DFT results

We ran r²SCAN's bands fitted to HSE06's (with spin-orbit coupling) on tetradymite-type Bi<sub>2</sub>Te<sub>2</sub>Se and found that its band gap of the bands used, in HSE06 with spin-orbit coupling is 0.27 eV. When Hg1 S1 Se1 Zn1 (R3m) is calculated with r²SCAN's bands fitted to HSE06's (with spin-orbit coupling), the band gap of the bands used, in HSE06 with spin-orbit coupling is 1.14 eV. We ran r²SCAN's bands fitted to HSE06's (with spin-orbit coupling) on Bi1 N1 Sr4 Te1 (P4/nmm) (temperature: 600, bands: hse06, carriers: holes, doping: 19) and found that its band gap of the bands used, in HSE06 with spin-orbit coupling is 1.03 eV. We ran r²SCAN's bands fitted to HSE06's (with spin-orbit coupling) on Bi3 Sb1 Se6 (P2<sub>1</sub>/m) and found that its band gap of the bands used, in HSE06 with spin-orbit coupling is 0.86 eV. When Cu2MgGeTe4 (I-42m) (temperature: 900, bands: hse06, carriers: holes, doping: 19) is calculated with r²SCAN's bands fitted to HSE06's (with spin-orbit coupling), the band gap of the bands used, in HSE06 with spin-orbit coupling is 0.71 eV. When chalcopyrite AgAlSe<sub>2</sub> is calculated with r²SCAN's bands fitted to HSE06's (with spin-orbit coupling), the band gap of the bands used, in HSE06 with spin-orbit coupling is 2.27 eV. We ran r²SCAN's bands fitted to HSE06's (with spin-orbit coupling) on LiZnInF6 (P321) and found that its band gap of the bands used, in HSE06 with spin-orbit coupling is 6.58 eV. We ran r²SCAN's bands fitted to HSE06's (with spin-orbit coupling) on Bi1 Sb1 Se2 Te1 (R3m) and found that its band gap of the bands used, in HSE06 with spin-orbit coupling is 0.09 eV.